compound & space group & case & method & remark & result & expt. \\
\hline
triclinic Na$_2$AlGaSSe$_3$ & P1 & - & PBEsol & - & formation energy -0.96 eV/atom & - \\
α-Na$_2$UO$_4$ & - & shear strain of +3% between the [100] and [010] directions & PBEsol & - & energy relative to the unstrained cell 1.075 meV/atom; shear stress 0.825 GPa & - \\
trigonal ordered Zr$_{0.2}$Ti$_{0.8}$Se$_2$ & P$\bar{3}$m1 & - & r²SCAN+D3(BJ) & - & volume 22.5 Å³/atom & - \\
tetragonal CoNiAl & I4mm & - & MACE-MPA-0 (machine-learned potential) & - & formation energy -0.32 eV/atom & - \\
tetragonal CdMnGe & P4/nmm & - & PBEsol & - & density of states within about 0.4 eV of the Fermi level 0.497 states/eV per atom; highest zone-centre vibration of the computed cell 282.0 cm⁻¹; largest spin moment on one atom 2.052 μB & - \\
cinnabar (HgS) & P3$_2$21 & - & QSGW & - & calculated smallest direct gap 3.103 eV & band gap 2.03 eV (α, direct) \\
MoSbF6 & P-3 & - & HSE06 & not the ground state; doubtful: it includes the strain energy of another functional's geometry & energy relative to the R-3 order 33.35 meV/atom & - \\
α-AgGaO$_2$ & R$\bar{3}$m & (0001) in-plane biaxial strain of +2.25%, no out-of-plane cell relaxation & PBEsol & - & hole mass (harmonic mean over directions) 0.854 m_e; energy relative to the unstrained cell 11.18 meV/atom; mean in-plane stress, positive in tension 6.706 GPa & - \\
CoRh & P-3m1 & - & r²SCAN & - & volume 12.5 Å³/atom & - \\
Cs2SiS3 & C2/m & +1% uniaxial strain along [100] & HSE06 & - & volume 34.6 Å³/atom & - \\
triclinic C$_8$H$_{12}$O$_4$ & P$\bar{1}$ & at 2 GPa & r²SCAN+D3(BJ) & - & lowest optical phonon at the zone centre (negative if imaginary) 95.10 cm⁻¹ & - \\
hexagonal Ta$_4$Mo$_3$ & P6/mmm & - & r²SCAN & - & density 13.77 g/cm³; mean distance to the nearest neighbour 2.691 Å; lattice constant a 5.143 Å; lattice constant c 5.328 Å; mean distance from the Mo site to its 4 nearest neighbours 2.571 Å & - \\
rhombohedral CdSn$_3$S$_3$Se & R3m & - & WC & - & calculated band gap 0.15 eV & - \\
KIn3Sb2Te2 & P-4m2 & - & LDA & doubtful: it includes the strain energy of another functional's geometry & formation energy -0.30 eV/atom & - \\
CaWMnP2 & I-4m2 & -1% uniaxial strain along [100] & r²SCAN & - & net magnetic moment 0.60 μB/atom & - \\
monoclinic HgZnSSe & Cm & - & BLYP & - & volume 27.0 Å³/atom & - \\
orthorhombic Ge$_{13}$C & Imm2 & in the unit cell of Si$_{13}$C & PBEsol & - & calculated band gap 0.00 eV & - \\
tetragonal WPd$_4$ & I4/m & - & PBEsol & - & volume 14.5 Å³/atom & - \\
tetragonal WAl & I4$_1$/amd & - & r²SCAN & - & density 11.49 g/cm³; mean distance to the nearest neighbour 2.504 Å; lattice constant a 3.570 Å; lattice constant c 19.13 Å; mean distance from the Al site to its 2 nearest neighbours 2.429 Å & - \\
tetragonal MgZn$_4$S$_4$Te & I$\bar{4}$m2 & - & PBEsol & - & mean electron effective mass 0.16 m_e & - \\
tetragonal BaAg$_2$InSe$_4$ & I$\bar{4}$2m & - & MS0 & - & formation energy -0.79 eV/atom & - \\
tetragonal Rh$_2$MnIn & P4/mmm & 120-degree spiral spin configuration & AM05 & - & largest spin moment on one atom 3.547 μB; energy relative to the parallel start 31.43 meV per Mn atom & - \\
NiTe5 & Cmmm & - & LDA & doubtful & density of states within about 0.2 eV of the Fermi level 0.637 states/eV per atom & - \\
monoclinic HfVSi$_4$C$_6$ & Cm & - & PBEsol & - & volume 11.4 Å³/atom & - \\